The reaction GeH4(g) + Cl* → H* + GeH3Cl(g) (exchange with a surface group; the two bonds swap partners) at a surface Si atom on Cl-terminated Si(001)-(2×1) with one subsurface C atom directly below the reaction site (2.36 nm² simulation cell) was studied in RPBE//r²SCAN+rVV10 (remark: not checked against measurements), where its E_ads of the unreacted molecule (negative = bound) equals 0.09 eV, its energy of reaction between isolated reactants and isolated products equals -0.07 eV, its product-complex energy relative to the separated reactants (products adsorbed, not yet desorbed) equals 0.01 eV and its E_des of the gaseous product equals -0.08 eV.